When adsorbed MoI<sub>2</sub> on Mo(110) with preadsorbed N at 10.7 atoms/nm² (slab area 1.12 × 10⁻¹⁴ cm² per cell) is calculated with rev-vdW-DF2 (remark: this method missed its lab check on clean surfaces; the surface itself rearranges; a bond is so stretched that an adsorbate may be little more than its pieces; an adsorbed state may be short-lived; the layer has a lower arrangement that the search missed), the adsorption energy penalty vs. the clean surface (positive = weaker binding) is 0.70 eV.
We ran transition-state theory on HSE06-D3(BJ)//r2SCAN+rVV10 on the reaction GeH4(g) → GeH3* + H* (dissociative adsorption) at the two atoms of one dimer (bare Ge and bare Ge) on clean Ge-terminated Si(001)-(2×1) (slab model with a 2.36 nm² lateral cell) (remark: r2SCAN+rVV10 missed its lab check on barriers) and found that its common logarithm of the rate constant in s⁻¹ for the adsorbed reactant to cross the barrier at 800 °C is 9.0 and its common logarithm of the rate constant in s⁻¹ for the adsorbed reactant to cross the barrier at 1000 °C is 9.5.